HSE06 on r2SCAN geometries gives an O atom (bonded to 2 In, 1 Ga and 1 Zn; 3.88 Å from the defect) at interstitial H (charge +1; as a hydroxyl; nearest metals In at 2.4 Å, In at 2.6 Å, Ga at 2.9 Å, Ga at 3.0 Å and Zn at 3.2 Å) in a-InGaZnO₄ at a low density of 5.24 g/cm³ (remark: such values missed their lab check; a learned potential made the glass) a NQCC C_Q for ¹⁷O of -2.15 MHz.